Simulation summary

Compound; System; Theory; Remark; Mean bond length ⟨r⟩ of the stretching bonds [Å]; Bond-projected interatomic force constant in Cartesian coordinates [eV/Å²]
(101)-oriented alpha-cristobalite SiO₂ with 4.9 Q3 Si-OH surface sites per nm²; band of the symmetric C-H stretch of CH3 bonded to N (6 modes per cell) at the reacting site after the step Zn-O-H* + Hf(NMe2)4 → Zn-O-Hf(NMe2)3* + HNMe2 (earlier: ZnMe2 binds at O-H and loses Me as CH4, then H2O replaces the grafted group's Me with OH, releasing CH4), in-plane cell area of 1.6 nm²; r²SCAN+rVV10; the product may have lower forms; 1.100; 27.8